Formula	Case	Theory	Remark	Energy change on adsorption of the intact molecule (negative if bound) [eV]
bare Ru(0001) surface	tricarbonyl(cycloheptatriene)molybdenum adsorbed, 1.01 nm² supercell	rev-vdW-DF2//r²SCAN+rVV10	this method missed its lab check on desorption; the adsorbed molecule has a nearly broken bond	-4.44